{"formula": "TiN(111) bearing a full monolayer of O on the next N sites, one third of them capped with H, vs. amorphous SiO₂ at 4.1 OH/nm²", "case": "initial uptake of bis(cyclopentadienyl)dihydridomolybdenum with no inhibitor, under 10 Pa of precursor", "xc": "transition-state theory on rev-vdW-DF2//r2SCAN+rVV10 (no better than guessing on published processes)", "remark": "this method missed its lab check on sticking probabilities; first steps on ideal surfaces, not a film's selectivity; one patch of a glass that a learned potential made; the slab has a lower form; this approach missed its lab check on selectivity; uptake on SiO2 may be too high; uptake on oxidised TiN is rough", "base-10 logarithm of the oxidized-TiN-to-SiO₂ uptake rate ratio at 350 °C": -1.9}